{"compound": "marshite (cuprous iodide)", "method": "r2SCAN", "unit-cell parameter a [Å]": 6.023, "density ρ [g/cm^3]": 5.791, "average nearest-neighbour interatomic distance [Å]": 2.608, "experiment": "a = 6.05 Å (zincblende, 298 K), density = 5.7 g/cm³"}
{"compound": "NaCaNiF6", "space_group": "P-31c", "method": "PBE+U", "unit-cell parameter a [Å]": 5.468, "unit cell dimension c [Å]": 9.513}
{"compound": "orthorhombic Os4CdB4Pb", "space_group": "Cmmm, orthorhombic", "method": "PBE", "electronic density of states near the Fermi level (within about 0.2 eV) [states/eV per atom]": 0.534}
{"compound": "L12 Ir3Nb", "method": "PBE", "stiffness matrix element C44 [GPa]": 246.9, "ν_H": 0.232, "polycrystalline longitudinal sound velocity [km s⁻¹]": 5.654, "polycrystalline transverse sound velocity [km s⁻¹]": 3.341, "Debye temperature derived from elastic moduli [K]": 446.1}